Calculated properties

Compound, Symmetry, System, Method, Remark, Result, expt.
HfRhSn, P-62c, -, DFT (r2SCAN), -, volume 19 Å³/atom, -
Zr2TiP2Br2, R-3m, -, r2SCAN+rVV10, -, net moment 0.0 μB/atom, -
Na5ZnSiP, Pmm2, -, LAK, -, volume 21 Å³/atom, -
RbMn2AlO6, P1, -, r2SCAN+rVV10, -, density 3.80 g/cm³; energy above competing phases 7 meV/atom; cohesive energy 5.29 eV/atom, -
Ti3Mn2, I4/mmm, -, DFT (r2SCAN), -, energy of formation -0.1 eV/atom, -
BaMg(BO3)F, P-6c2, -, DFT (r2SCAN), -, electronic permittivity by r2SCAN 2.70, -
ErVO4, I41/amd, -, DFT (r2SCAN), 4f moments left out, net moment 0.0 μB/atom, -
RbClO4, P21/m, -, DFT (r2SCAN), -, density 3.04 g/cm³; energy above competing phases 44 meV/atom; cohesive energy 2.92 eV/atom, "RbClO4 (orthorhombic, Pnma): density 3.014 g/cm³ (single crystal)"
TlLuF6, R-3, -, hybrid DFT (HSE06), -, calculated least direct gap 6.28 eV, -
Gd2SnBr2, P-3m1, -, r2SCAN+rVV10, -, calculated band gap 0.0 eV, -
BeAlAsTe, P3m1, -, r2SCAN+rVV10, -, volume 23 Å³/atom, -
HfPtGa, P63/mmc, no spin, DFT (r2SCAN), -, energy of formation -0.9 eV/atom, -
Fe9S8, Fm-3m, -, DFT (r2SCAN), -, energy of formation -0.5 eV/atom, -
UAlSi, I41md, -, DFT (r2SCAN), -, energy of formation -0.4 eV/atom, -
Mg2TiRh5B2, P4/mbm, -, DFT (r2SCAN), -, volume 13 Å³/atom, -
K2VF6, C2/m, -, r2SCAN+U, -, density 3.17 g/cm³; energy above competing phases -80 meV/atom, -